First-principles data

| Compound | System | Functional | Remark | Stretching force constant between Na and Sb (the 4 nearest Sb) [eV/Å²] |
|---|---|---|---|---|
| cubic aluminum antimonide | substitutional sodium impurity at the aluminum site (Na_{Al}), charge -2 | DFT (PBEsol) | rough, as an atom is too loosely held to be harmonic | 3.3 |